{"formula": "Ag1 Ba2 Br6 K1", "sg": "R3", "xc": "DD-RSH-CAM", "calculated E_g^dir [eV]": 6.459}
{"formula": "F2 Gd1 O2 Y1", "sg": "C2/m", "xc": "BEEF-vdW", "magnetization M [Bohr magnetons per atom]": 1.17}